Crystal, Symmetry, Case, Method, Result
BiCu2SbS4, P21/c, -, r2SCAN+rVV10, volumetric mass density 5.77 g/cm3; decomposition energy (negative if stable) 14 meV per atom; cohesive energy (E_coh) 3.59 eV atom⁻¹
Sr3MgZnAs2Se2, R3m, (0001) surface, r2SCAN+rVV10, surface energy γ 0.78 J m-2
Gd2VO2Se2, R-3m, (01-15) surface, r²SCAN, ionization potential 3.94 eV
TlZnScSe3, P63mc, -, HSE, computed E_g^dir 2.16 eV; computed electronic band gap E_g with SOC included 1.35 eV; volumetric mass density 6.00 g/cm3; decomposition energy (negative if stable) 26 meV per atom